Simulation summary

Task: estimate the r²SCAN result for orthorhombic Ga2Zn4Ba (Cmmm, No. 65).
Answer: wavelength (dip in reflectance) 720 nm and reflectance (dip in reflectance) 59 %

Task: estimate the r²SCAN result for orthorhombic NbTaP (Pnma, No. 62).
Answer: volume 15.8 Å³/atom

Q: What does r²SCAN give for tetragonal Ir9FeW2 (P4/mmm, No. 123)?
A: The shear modulus is 218 GPa, the Young's modulus is 539 GPa, the Poisson ratio is 0.24, the density is 20.8 g/cm³, the hydrostatic bulk modulus is 345 GPa and the universal anisotropy index is 0.21.

Q: What does r²SCAN give for orthorhombic In3PtMg6 (Pnnm, No. 58)?
A: The mean Bader basin volume (Mg) is 8.2 Å³, the mean Bader basin volume (Pt) is 49.4 Å³ and the mean Bader basin volume (In) is 40.5 Å³.

Q: What does r²SCAN give for cubic InCu4Ca (F-43m, No. 216)?
A: The volume is 15.5 Å³/atom.

Task: estimate the r²SCAN result for tetragonal CuLaGe (I41md, No. 109).
Answer: computed band gap 0.00 eV

Q: What does r²SCAN give for monoclinic Ga3Ni2Sr2 (C2/m, No. 12)?
A: The electrons per atom (filled shells, Ni 3d) is 8.9, the band centre from the Fermi level (filled shells, Ni 3d) is -1.77 eV, the electrons per atom (filled shells, Ga 4s) is 1.3, the band centre from the Fermi level (filled shells, Ga 4s) is -6.47 eV, the electrons per atom (filled shells, Ga 4p) is 2.6 and the band centre from the Fermi level (filled shells, Ga 4p) is -2.74 eV.

Task: estimate the r²SCAN result for orthorhombic GaNb8 (Fmmm, No. 69).
Answer: permittivity at 633 nm (ε1) -12 and permittivity at 633 nm (ε2) 24

Q: What does r²SCAN give for monoclinic GaPt2Pd8 (C2/m, No. 12)?
A: The nearest neighbours (Pd–Ga) is 2.69 Å, the nearest neighbours (Pd–Pd) is 2.69 Å and the nearest neighbours (Pt–Pt) is 2.75 Å.

Task: estimate the r2SCAN+rVV10 result for BaYAuSe3 (Pnma).
Answer: band centre from the valence band top (filled shells, Se 4p) -2.62 eV

Task: estimate the r2SCAN+rVV10 result for rhombohedral UH2Cl2 (R-3m, No. 166).
Answer: energy above hull 94 meV/atom, cohesive energy 3.95 eV/atom, density 6.40 g/cm³ and formation energy with spin-orbit coupling -1.289 eV/atom

Task: estimate the r²SCAN result for cubic Co2HgS4 (Fd-3m, No. 227).
Answer: electron density of states mass 1.8 m_e, effective density of conduction states at 300 K 6.2e+19 per cm³, distance to the next conduction band 0.00 eV, hole mass 3.2 m_e, hole density of states mass 7.6 m_e and effective density of valence states at 300 K 5.3e+20 per cm³

Q: What does r²SCAN give for orthorhombic Ga4Co3Zr2 (Fmmm, No. 69)?
A: The electrons per atom (filled shells, Zr 4d) is 3.1, the band centre from the Fermi level (filled shells, Zr 4d) is -2.24 eV, the electrons per atom (filled shells, Co 3d) is 7.8, the band centre from the Fermi level (filled shells, Co 3d) is -1.94 eV, the electrons per atom (filled shells, Ga 4s) is 1.1 and the band centre from the Fermi level (filled shells, Ga 4s) is -6.73 eV.

Q: What does r2SCAN shifted to the HSE06 gap + spin-orbit coupling give for trigonal Pb3P6O6N8 (P-3, No. 147)?
A: The refractive index at 589 nm (across c) is 2.16 and the refractive index at 589 nm (along c) is 2.20.

Q: What does r2SCAN shifted to the HSE06 gap give for Cu3In3O8 (P21/c)?
A: The refractive index at long wavelengths is 2.48, the electronic permittivity is 6.13, the refractive index at 589 nm is 3.81, the birefringence at long wavelengths is 0.172, the birefringence at 589 nm is 1.586 and the onset of direct absorption at 1 per μm is 2.04 eV.

Q: What does r²SCAN give for rhombohedral Ta3Ti3Sb2 (R32, No. 155)?
A: The mean Bader basin volume (Ti) is 11.4 Å³, the mean Bader basin volume (Ta) is 19.7 Å³ and the mean Bader basin volume (Sb) is 25.0 Å³.

Q: What does r2SCAN shifted to the HSE06 gap give for SrAgIrF6 (P-31c)?
A: The refractive index at 589 nm (across c) is 1.74 and the refractive index at 589 nm (along c) is 1.70.

Q: What does r²SCAN give for AgIn (P-6m2)?
A: The interband ε2 (3 eV) is 7.0 and the interband ε2 (5 eV) is 2.2.

Q: What does r²SCAN give for tetragonal AlMoZr2 (P4/mmm, No. 123)?
A: The states at the Fermi level per eV per atom of its element (Zr 4d) is 0.45, the states at the Fermi level per eV per atom of its element (Mo 4d) is 0.85 and the states at the Fermi level per eV per atom of its element (Al 3p) is 0.35.

Q: What does r²SCAN give for monoclinic Al9Fe3La2 (C2/c, No. 15)?
A: The electrons per atom (filled shells, La 5d) is 2.7, the band centre from the Fermi level (filled shells, La 5d) is -2.28 eV, the electrons per atom (filled shells, La 4f) is 0.2, the band centre from the Fermi level (filled shells, La 4f) is -1.45 eV, the electrons per atom (filled shells, Fe 3d) is 6.9 and the band centre from the Fermi level (filled shells, Fe 3d) is -2.01 eV.

Task: estimate the r²SCAN result for orthorhombic WUC2 (Pnma, No. 62).
Answer: mean Bader basin volume (U) 16.0 Å³, mean Bader basin volume (W) 13.0 Å³ and mean Bader basin volume (C) 10.9 Å³

Task: estimate the r2SCAN+rVV10 result for NaUI4 (C2/m).
Answer: mean Bader charge (Na) 0.86 e, mean Bader charge (U) 1.85 e and mean Bader charge (I) -0.68 e

Task: estimate the r²SCAN result for rhombohedral HfLa6O12 (R-3, No. 148).
Answer: states at the Fermi level 0.47 per eV per atom

Task: estimate the r2SCAN+U result for triclinic Cu2NiV3P6O24 (P1, No. 1).
Answer: energy above hull 52 meV/atom and density 3.56 g/cm³